| Compound | Space group | Case | Functional | Remark | Result |
|---|---|---|---|---|---|
| BaSr2Bi2O6 | No. 139 | - | SCAN+rVV10 | - | harmonic mean of the directional hole effective masses 0.251 m0 |
| C10H14O4Pt | No. 2 | 1.5 GPa | mBJ | doubtful | harmonic mean of the directional hole effective masses 2.039 m0 |
| CaB4O7 | No. 63 | +2.4% (001) biaxial strain | PBEsol | - | harmonic mean of the directional hole effective masses 2.707 m0; total energy per atom referenced to zero strain 11.44 meV/atom; ⟨σ_∥⟩ (tension positive) 9.241 GPa |
| PbZn7S7Se | No. 156 | - | PBEsol | - | harmonic mean of the directional hole effective masses 0.541 m0; median of the energy distribution of optical transitions 5.333 eV |